First-principles data

- SiHCl3 adsorbed on Si-terminated tetragonal WSi2(112) precovered with 12.9 O per nm², 1.24 nm² cell: rev-vdW-DF2 (remark: the surface itself rearranges; may include a further rebuilding of the surface) longest Cl-Si bond length within the adsorbate 2.07 Å, Si-H bond length within the adsorbate 1.47 Å
- SiHCl3 adsorbed on the Br-precovered Si-terminated C54-TiSi2(111) surface (8.8 Br/nm²), surface cell area 1.36 nm²: rev-vdW-DF2 (remark: the surface itself rearranges; the layer has a lower arrangement that the search missed; the search may have missed a lower arrangement of the layer; may include a further rebuilding of the surface; the layer is metastable) longest Cl-Si bond length within the adsorbate 2.05 Å, Si-H bond length within the adsorbate 1.48 Å